First-principles data

1. 4H-SiC in P63mc, #186, (Ti(Si) + Si(C)) complex, 4H polytype, charge +1, spin 1/2, on the quasi-cubic site of C and the quasi-cubic site of Si, about C3v symmetry, nucleus: Si with 4 C at 1.88 to 2.00 Å, 6.66 Å from the atom with the most spin: HSE06 hybrid DFT (remark: the isotropic part lacks core polarization) ²⁹Si isotropic hyperfine coupling constant -16.9 MHz, A_dip(²⁹Si) (A∥ = A_iso + 2A_dip) -2.69 MHz